thermal ALD of HfSi on Si-terminated HfSi(210) (axes b < c < a) from Hf(CH3O)(MeCp)2(CH3), then SiCl4, then H2, doses: 10 Pa for 2 s then 100 Pa for 10 s then 100 Pa for 10 s, with 5 s purges / a mean-field microkinetic model on r2SCAN+rVV10//rev-vdW-DF2 (worse than guessing on published processes) (remark: this model missed its lab check; the model has no sink for the precursor's carbon, so any that stays limits growth; some by-products' volatility is assumed; no growth of HfSi, with solid C favoured; that may be false, as this functional puts deposition too far uphill) / net Hf GPC at 100 °C: 0.00 atoms/nm² / net Si GPC at 100 °C: 0.00 atoms/nm²